Computed values

stepped silicon (001)-(2×1) surface, nonrebonded SB edge structure, all other surface sites capped by H, reaction SnH4(g) → SnH3* + H* (dissociative adsorption) at two neighbouring atoms of a step's edge (bare Si and bare Si), 4.73 nm² simulation cell; r²SCAN+rVV10 (remark: not checked against measurements); E_ads before reaction (negative = bound): -0.25 eV; reaction energy from separated reactants to product: -2.61 eV